Calculated properties

compound  symmetry  system  functional  Al-H bond distance at the defect in the 64-site cell with one k-point [Å]
ZnTe  F-43m  Al on Zn's site next to interstitial H, charge 0, C3v symmetry  PBEsol at r²SCAN's lattice  1.635